Simulation summary

We ran r²SCAN+rVV10 on FeTa2S6 (Cm) and found that its area-normalized exfoliation energy is 22.0 meV Å⁻² and its exfoliation energy without dispersion correction is 3.81 meV Å⁻².